## hydroxylated m-HfO2(-111) (2.3 terminal OH/nm², 2.3 bridging OH/nm²), reaction O-H* + SiMe3(NMe2) → O-SiMe3* + HNMe2 (SiMe3(NMe2) = (dimethylamino)trimethylsilane), 1.31 nm² supercell
r2SCAN+rVV10 results
remark: this method missed its lab check on barriers; the reference surface relaxed to a lower form
ΔE‡ relative to the separated reactants: -0.44 eV

## amorphous indium gallium zinc oxide with an atomic ratio of In:Ga:Zn = 1:1:4, O atom (bonded to 3 In; to 3 In and 1 Zn without the defect; 3.19 Å from the defect) at interstitial H (charge -1; as H on metal; nearest metals In at 1.8 Å, Ga at 2.4 Å, Zn at 2.6 Å, Zn at 2.7 Å and Ga at 3.3 Å)
r2SCAN results
remark: not checked against measurements; a learned potential made the glass; usually not the lowest form at this charge; without the cell's charged background, about 0.2 eV higher per unit of positive charge; with the core hole its sign may differ
O 1s binding energy shift in the initial-state approximation, relative to the O mean in the pristine film: -0.13 eV
O 1s binding energy shift in the initial-state approximation, relative to the same atom without the defect: -0.33 eV

## aqueous cleavage of the Si-O bond of Si(OH)2F-OSi(OH)3 (a cluster model of SiO2) by water (helped by NH4⁺), 3 additional explicit water molecules, 1 M etchant, associative mechanism
r2SCAN-D4/SMD//B3LYP-D4 results
remark: this method missed its lab check; in ωB97M-V/SMD it lies below a neighboring minimum, so is no barrier from that side
ΔG(isolated reactants → Si–O cleavage TS4) at 25 °C: 48.0 kJ/mol

## unsupported 10-cation-layer slab model of the rutile (P42/mnm) TiO2 (001) surface, (2×2) surface cell of 84 Å², 8 H2O adsorbed per side
r2SCAN+rVV10 results
remark: this method missed its lab check
surface energy (mean of both faces, relative to the crystal and free H2O at 0 K): -0.31 J m⁻²
E_ads per H2O on the clean slab (negative if exothermic): -1.298 eV